Calculated properties

infinite-layer SrCuO2 (space group P4/mmm) | PBE | formation energy: -1.68 eV per atom
FeCo4Ni3 (space group P-4m2) | PBE | net magnetic moment: 1.40 μB per atom
HfSiC<sub>2</sub> (space group P3m1), 12% unlike-species pairs, P3m1 ordering | PBE | energy relative to the P3m1 order with 25% unlike pairs: -31.22 meV/atom
ordered Mg<sub>0.5</sub>Zn<sub>0.5</sub>O (space group P3m1), (0001) in-plane biaxial strain of +1% | rigid-ion Morse (force field) | energy relative to the unstrained cell: 1.022 meV/atom | mean in-plane stress, positive in tension: 1.340 GPa
AuLiTe (space group P6<sub>3</sub>/mmc) | HSEsol | calculated smallest direct gap: 0.298 eV
Cd<sub>4</sub>TiCaSb<sub>4</sub> (space group P2/m), +2.4% axial strain in the [010] direction | PBEsol | longest distance from Ca to its first shell of neighbours: 3.724 Å | mean transverse strain: -0.967 %
ordered Sn<sub>0.5</sub>Ge<sub>0.5</sub>O<sub>2</sub> (space group Cmmm), +1.5% axial strain in the [010] direction | PET-MAD-S 1.6 (machine-learned potential) (remark: without LO-TO splitting) | highest zone-center phonon frequency: 787 cm⁻¹
Ni9Cu3O16 (space group P-4m2) | r2SCAN | calculated gap between filled and empty bands at the mesh's k-points, which can be wider than the band gap (0 if under 0.1 eV): 0.00 eV
hexagonal GaInO<sub>3</sub> (space group P6<sub>3</sub>/mmc), external pressure of 3 GPa | PBEsol | lowest optical phonon at the zone centre (negative if imaginary): 83.92 cm⁻¹
YScO<sub>3</sub> (space group R-3c) | HSE06 | calculated band gap: 4.97 eV [expt.: YScO3 (amorphous): band gap 6.0 eV (film)]
CaSnO3 (space group P4mm) | rigid-ion Morse (force field) | energy relative to the Pm-3m structure: -0.26 meV/atom
HfPdO<sub>3</sub> (space group R-3), +3% axial strain in the [0001] direction | PET-OMAD-S (machine-learned potential) | volume: 12.3 Å³ per atom
ordered Cd<sub>0.75</sub>Zn<sub>0.25</sub>Se (space group P2<sub>1</sub>), +1% axial strain in the [001] direction | PET-OMAD-S+D3(BJ) (machine-learned potential) | volume: 25.8 Å³ per atom
Hf3S4Se2 (space group P-3m1), +2.25% shear strain between [0001] and [1-100] | rev-vdW-DF2 | energy relative to the unstrained cell: 0.434 meV/atom | shear stress: 0.278 GPa
CdK<sub>2</sub>F<sub>2</sub>Cl<sub>2</sub> (space group P4/mmm) | LDA | formation energy: -2.44 eV per atom
ordered TiSi<sub>0.5</sub>Ge<sub>0.5</sub>O<sub>4</sub> (space group Imm2) | rigid-ion Morse (force field) | shear modulus (Hill average): 137.5 GPa | Young's modulus (Hill average): 349.1 GPa | Poisson's ratio (Hill average): 0.270 | longitudinal speed of sound in a polycrystal: 9.692 km/s | transverse speed of sound in a polycrystal: 5.444 km/s | elastic Debye temperature: 846.3 K